At the MACE-MPA-0 (machine-learned potential) level, NiTi2Zn5 (#139) shows an elastic constant C44 of 94.68 GPa, a Poisson's ratio (Hill average) of 0.317, a longitudinal speed of sound in a polycrystal of 4.915 km/s, a transverse speed of sound in a polycrystal of 2.544 km/s and an elastic Debye temperature of 348.7 K. At the PET-OMAD-S (machine-learned potential) level, AuInRh2 (#123) shows an elastic constant C44 of 114.4 GPa and a Poisson's ratio (Hill average) of 0.372. According to HSE06, Au3BaPt2 (#191) has an elastic constant C44 of 52.77 GPa, a Poisson's ratio (Hill average) of 0.331, a longitudinal speed of sound in a polycrystal of 3.418 km/s, a transverse speed of sound in a polycrystal of 1.719 km/s and an elastic Debye temperature of 208.0 K. At the PET-MAD-S 1.6 (machine-learned potential) level, BiPd2 (#189) shows an elastic constant C44 of 11.43 GPa, a Poisson's ratio (Hill average) of 0.436, a longitudinal speed of sound in a polycrystal of 3.247 km/s, a transverse speed of sound in a polycrystal of 1.090 km/s and an elastic Debye temperature of 138.8 K. At the PET-OMat-S (machine-learned potential) level, As2CaNi2Y (#164) shows an elastic constant C44 of 38.27 GPa and a Poisson's ratio (Hill average) of 0.291. According to SevenNet-l3i5 (machine-learned potential), AlLa2Pd6 (#164) has an elastic constant C44 of 18.20 GPa, a Poisson's ratio (Hill average) of 0.394, a longitudinal speed of sound in a polycrystal of 3.973 km/s, a transverse speed of sound in a polycrystal of 1.662 km/s and an elastic Debye temperature of 207.8 K. According to SevenNet-0 (machine-learned potential), Bi2Cs2K2Zn (#166) has an elastic constant C44 of 0.64 GPa, a highest zone-centre vibration of the computed cell of 214.7 cm⁻¹, a Poisson's ratio (Hill average) of 0.356, a longitudinal speed of sound in a polycrystal of 1.586 km/s, a transverse speed of sound in a polycrystal of 0.750 km/s and an elastic Debye temperature of 66.82 K. At the PET-OMat-S (machine-learned potential) level, Bi2CoHf4 (#140) shows an elastic constant C44 of 37.59 GPa, a Poisson's ratio (Hill average) of 0.290, a longitudinal speed of sound in a polycrystal of 3.217 km/s, a transverse speed of sound in a polycrystal of 1.750 km/s and an elastic Debye temperature of 205.0 K.